r²SCAN+D4 gives magnesite (MgCO3) a computed direct gap Eg^dir of 6.42 eV.

optB88-vdW predicts that Ba2CuTeO6 (C2/m) (remark: without LO-TO splitting) has a highest phonon wavenumber at q = 0 (without LO–TO splitting) of 630 cm^-1.